Calculated properties

| Compound | System | Method | Remark | log10 of the rate constant from the adsorbed state in s⁻¹ at 250 °C |
|---|---|---|---|---|
| methyl-functionalized amorphous SiO₂ (model of SiOCH) with 2.8 Si-CH₃/nm² and 1.4 OH/nm² | reaction O-H* + Ru(tmm)(CO)3 → O-Ru(CO)3(tmm·H)* (Ru(tmm)(CO)3 = tricarbonyl(trimethylenemethane)ruthenium) at a full inhibitor layer of butanoic acid (bound by nPrCOOH + OH* → C4H7O2* + H2O; 0.7 per nm²), supercell area 1.45 nm², p_gas = 10 Pa | transition-state theory on rev-vdW-DF2//r2SCAN+rVV10 | not checked against measurements; one patch of a glass that a learned potential made; the slab may have a lower form; with estimated vibrations | -11.4 |